First-principles data

With DFT-PBEsol, we obtain for the Hf_Sn⁰ defect in Hf₂SnSiO₈ [No. 119] (48-atom cell, μ_i = μ_i(pure element)) a ΔE_f of -5.1 eV.

Calculations on a sheet of molysite (FeCl3) [R-3] (3 layers) with r2SCAN+rVV10 (remark: not the ground state) yield a net magnetization of 1.2 μB/atom.